Simulation summary

1. α-cristobalite SiO2(101) with 4.9 single silanols per nm², etch step (*CH2)SiF3 + H2O(g) → *CH3 + SiF3(OH)(g) (H2O breaking the last Si-C back bond), 1.63 nm² cell: transition-state theory on r2SCAN+rVV10 (remark: this method missed its lab check on barriers) decadic logarithm of the barrier-crossing frequency per vacant site in s⁻¹ from the gas at 1 Torr and 25 °C -20.6, decadic logarithm of the barrier-crossing frequency per vacant site in s⁻¹ from the gas at 1 Torr and 250 °C -11.2, decadic logarithm of the barrier-crossing frequency per vacant site in s⁻¹ from the gas at 1 Torr and 600 °C -6.1, base-10 logarithm of the first-order rate constant in s⁻¹ for reaction of the adsorbed reactant at 25 °C -19.8, base-10 logarithm of the first-order rate constant in s⁻¹ for reaction of the adsorbed reactant at 250 °C -6.6, base-10 logarithm of the first-order rate constant in s⁻¹ for reaction of the adsorbed reactant at 600 °C 0.4